- Nb3WPt8 [Immm]: r2SCAN crystallographic density D_x 17.45 g/cm³, mean nearest-neighbour distance 2.738 Å, cell parameter a 4.793 Å, lattice parameter b 8.370 Å, c lattice constant 9.597 Å, mean W-site bond distance (CN = 10) 2.755 Å